Calculations on F on C's site next to Mg on Si's site in 4H-SiC (P63mc) (4H polytype, charge 0, spin 1/2, on the hexagonal site of C and the quasi-cubic site of Si, about C1 symmetry, nucleus: Si with 4 C at 1.87 to 1.90 Å, 3.11 Å from the atom with the most spin) with PBEsol on HSE06 geometries (remark: this charge is never the stable one; the isotropic part lacks core polarization) yield an isotropic ²⁹Si hyperfine parameter A_iso of -21.4 MHz and an axial component b of the ²⁹Si hyperfine tensor (A∥ = a + 2b) of -1.14 MHz.